Simulation summary

Co3 Ir3 Ti2 [R-3m], SL with (m, n) = (2, 2) by SevenNet-l3i5 (machine-learned potential) → average volume per atom 13.4 Å3/atom